compound	space group	functional	remark	magnetization M [μB per atom]
RhEr2Si3	C2221	r2SCAN+rVV10	4f moments left out	0.00
K12BaY13SbS25	P1	DFT (r2SCAN)	-	0.00
SrCa3Se2S2	I4/mmm	r2SCAN+rVV10	-	0.00
bismuth(III) arsenate	P21/c	hybrid DFT (HSE06)	-	0.00